First-principles data

- a-WO$_{3}$ with 4.1 OH/nm² (W native oxide model), reaction MoCp2H2 → MoH(C5H5)2* + H* (MoCp2H2 = bis(cyclopentadienyl)dihydridomolybdenum), 1.46 nm² supercell, gas pressure 10 Pa: transition-state theory on r2SCAN+rVV10 (remark: this method missed its lab check on sticking probabilities; a higher saddle may lie on the way; an unconfirmed saddle; one patch of a glass that a learned potential made; the product can fall back, so it assumes a further step that takes 1 s; with estimated vibrations) log10 of the net rate per site in s⁻¹ at 150 °C, ignoring competing reactions -9.0, log10 of the net rate per site in s⁻¹ at 250 °C, ignoring competing reactions -9.2, log10 of the net rate per site in s⁻¹ at 350 °C, ignoring competing reactions -10.0, log10 of the net rate per site in s⁻¹ at 450 °C, ignoring competing reactions -10.6
- the aqueous reaction HCl + SiF3(NHSiH3) → SiF3Cl + SiH3(NH2), undissociated molecules at 1 mol/L in pure water, no explicit solvent: LC-ωPBE-D3(BJ)/SMD//B3LYP-D4 (remark: checked against only a few measurements) ΔG of reaction (25 °C) 4.1 kJ mol⁻¹